| crystal | space group | case | theory | remark | D(E) averaged from about 0.2 eV below to about 0.2 eV above E$_F$ [states/eV per atom] |
|---|---|---|---|---|---|
| tetragonal Sc$_4$RuAg$_3$ | P4/mmm | - | SOGGA | - | 0.776 |
| NbAu2Ag | - | (110) film, about 8 Å thick, with Cu for the outermost Ag | DFT-PBEsol | doubtful | 0.829 |
| (11$\bar{2}$0)-oriented hexagonal TaW$_3$N$_4$ surface | P$\bar{6}$m2 | thickness t = 7.2 Å | DFT (LDA) | - | 0.483 |
| (001)-oriented monoclinic Y$_4$RhNi surface | C2/c | thickness t = 5.0 Å | r2SCAN+rVV10 | - | 0.898 |